r²SCAN predicts that C1 Cr1 N1 Ti1 in R3m, #160 has a net magnetic moment μ of 0.60 μB per atom.
r2SCAN+rVV10 gives rutile FeF₂ in P4₂/mnm, #136 (under +2.25% shear between [110] and [001]) a net magnetic moment μ of 0.00 μB per atom. As measured, FeF2 (amorphous) has a saturation moment per atom of 1.3 μB (film, approximate; saturated at high field, below 21 K, magnetization).
PBE gives Co6 Fe7 Ni1 in P2/m, #10 (under biaxial strain of -0.5% in the (001) plane) a net magnetic moment μ of 2.20 μB per atom.
PBEsol gives Cr1 N1 in I4/mmm, #139 (under biaxial strain of +1% in the (001) plane) a net magnetic moment μ of 0.00 μB per atom.
PBEsol gives Co1 Fe3 Li4 Se8 in R-3m, #166 a net magnetic moment μ of 0.19 μB per atom.
PBEsol predicts that a sheet of Ce1 La1 Te6 has a net magnetic moment μ of 0.08 μB per atom.
PBEsol gives TaNbCo4 in R-3m (-3% uniaxial strain along [1-100], other dimensions held) a net magnetic moment μ of 0.00 μB per atom.
PBE predicts that Co3 Cu2 Pt2 in I4/mmm, #139 has a net magnetic moment μ of 0.82 μB per atom.
PBEsol gives Eu1 Sr1 in Cmmm, #65 (under +3% shear between [010] and [001]) a net magnetic moment μ of 0.00 μB per atom.
PBE predicts that Be3 Co1 Mn1 Zn3 in P-4m2, #115 has a net magnetic moment μ of 0.26 μB per atom.
PBEsol gives L11 NiCu in R-3m (remark: doubtful) a net magnetic moment μ of 0.09 μB per atom.
HSEsol gives O6 Ru1 Sn1 Sr2 in I4/m, #87 (at a pressure of 2.5 GPa) a net magnetic moment μ of 0.20 μB per atom.
LDA (VWN) predicts that Ru3Co2 in P-3m1 has a net magnetic moment μ of 0.37 μB per atom.
rev-vdW-DF2 predicts that FeCo3 in Pmm2 (+1% biaxial strain in the (001) plane) has a net magnetic moment μ of 1.77 μB per atom.
PBE predicts that CoPt3Cu3 in Imm2 (+2.25% biaxial strain in the (001) plane) has a net magnetic moment μ of 0.33 μB per atom.
PBE gives Bi2 Fe1 Mn1 O6 in P4/mmm, #123 (at a pressure of 4 GPa) a net magnetic moment μ of 0.64 μB per atom.